r2SCAN gives tetragonal Rh2PdSn (I4/mmm) a N(E_F) including spin-orbit coupling of 1.19 per eV per atom.

r2SCAN gives monoclinic IrCu2Ga8 (C2/m) a Fermi-level density of states of 0.28 per eV per atom.

r2SCAN gives hexagonal DyHg2 (P6/mmm) a shortest Hg–Hg bond length of 2.81 angstrom and a Dy–Hg nearest-neighbor distance of 3.30 angstrom.

r2SCAN predicts that PrMo6Se8 Chevrel phase has an enthalpy of formation of -0.9 eV/atom.

r2SCAN predicts that orthorhombic Ir4ZnAl3 (Pmmm) has a volume-normalised absorption cross-section of a small spherical particle in water over 400–700 nm of 16 μm²/μm³ and a volume-normalised absorption cross-section of a small spherical particle in water over 700–1350 nm of 8.3 μm²/μm³.

r2SCAN gives cubic Ti4CoNi (F-43m) an enthalpy of formation of -0.3 eV/atom.

r2SCAN gives hexagonal Ce3MgAlS7 (P6_3) a magnetic moment per atom of 0.2 μ_B/atom.

r2SCAN+rVV10 shifted to the HSE06 gap predicts that PaF5 (I4/m) has a direct absorption edge (α = 1 μm⁻¹) of 6.75 eV, a computed absorption onset relative to the band gap of 0.18 eV, a direct absorption edge (α = 10 μm⁻¹) of 7.56 eV, an α_dir(589 nm) of 0.00 per μm and a limiting efficiency of a 0.5-micrometre-thick solar cell based on the direct absorption spectrum of 0.0 %.